r2SCAN+rVV10 gives CuPt-ordered InGaAs2 a volume of 25.3 Å³/atom.
r²SCAN predicts that the (0001) surface plane of rhombohedral nickel copper aluminum germanide (NiCuAl3Ge) (R3m, no. 160) (NM calculation) has a surface energy of 1.20 J/m2.